crystal & space group & method & remark & formation energy from the elements [eV atom⁻¹] \\
\hline
MgPbSSe & P4/mmm, No. 123 & GGA-PBE & - & -0.77 \\
W3MoSe4Te4 & Pmm2 & PBE+D3(BJ) & - & -0.34 \\
niobium nickel carbide Nb₆Ni₆C & Fd3̄m, No. 227 & GGA-PBE & - & -0.29 \\
samarium chromium germanide Sm₂Cr₃Ge₅ & C2/c, No. 15 & GGA-PBE & - & -0.33 \\
AlIn₄N₃Sb₂ & R3m, No. 160 & GGA-PBE & - & -0.08 \\
intermetallic Fe₃Co₂Pt₇ & P4̄m2, No. 115 & RPBE & doubtful: it includes the strain energy of another functional's geometry & -0.19 \\
indium gallium phosphide In₂GaP₃ & Imm2, No. 44 & GGA-PBE & - & -0.33 \\
MgCdCo2O4 & P3m1 & GGA-PBE & not the ground state & -1.21 \\
bismuth scandium aluminum oxide BiScAl₂O₆ & I4̄2m, No. 121 & GGA-PBE & doubtful: it includes the strain energy of another functional's geometry & -2.46 \\
hafnium zirconium titanium silicide HfZr₄Ti₃Si₈ & Pm, No. 6 & LAK & doubtful: it includes the strain energy of another functional's geometry & -0.80 \\
GeSnO3 & Pm-3m & GGA-PBEsol & - & -1.09 \\
KLaNb2O6 & P4/mmm & vdW-DF2 & doubtful: it includes the strain energy of another functional's geometry & -3.10 \\